First-principles data

* KInP2O7 [C2]: HSE06@PBE calculated energy band gap 5.76 eV
* CsCl-type AlPd, +0.8% strain applied along the [110] axis: DFT-r2SCAN calculated energy band gap 0.00 eV